According to DFT (LDA), Hf3VCo4 (space group P4/mmm) (remark: doubtful) has a lowest Γ-point phonon frequency excluding acoustic modes (imaginary reported as negative) of 47.20 cm-1.
At the DFT (PBEsol) level, cubic AlMgNbRu (space group F4̄3m, No. 216) shows a lowest Γ-point phonon frequency excluding acoustic modes (imaginary reported as negative) of 187.8 cm-1 and a n_e − n_o of 0.000.
At the PET-OMat-S (machine-learned potential) level, monoclinic Br₂Cl₄KNiSb (space group C2, No. 5) shows a lowest Γ-point phonon frequency excluding acoustic modes (imaginary reported as negative) of 26.73 cm-1.
At the HSEsol+SOC level, CaSeF (space group C2/m) shows a lowest Γ-point phonon frequency excluding acoustic modes (imaginary reported as negative) of -47.56 cm-1.